formula; space group; case; theory; maximum local spin moment [Bohr magnetons]
cubic cadmium pyrotantalate (Cd2Ta2O7); Fd-3m; neutral vacant tantalum site, periodic cell with 44 atoms; GGA-PBEsol; 0.791